Calculated properties

DFT (PBEsol) gives Ag diffusion along the Σ5 (310)[001] symmetric tilt grain boundary in fcc Au (remark: the same calculation in r2SCAN missed its lab check) a relative energy of substitutional Ag, referenced to the most stable Ag state there of 0.00 eV, an energy of the Ag_Au–V_Au pair relative to the most stable Ag state there of 0.11 eV and an energy penalty for Ag as an interstitial or interstitialcy relative to its most stable state there of 0.92 eV.